r2SCAN+rVV10 predicts that a Cl atom (bonded to Ta, and to Ti of the surface) of intact adsorbed TaCl5 on (111) surface of TiN with a full oxygen overlayer where the next nitrogen layer would lie and hydrogen on every third oxygen atom (adsorbed at a surface density of 1.08 × 10¹⁴ per cm²) (remark: an idealized termination; a bond of the surface opens) has a bond length Cl-Ta of 2.55 Å, a bond length Cl-Ti (to the surface) of 2.40 Å and a height above the adsorbate-free surface's top heavy atom of 2.9 Å.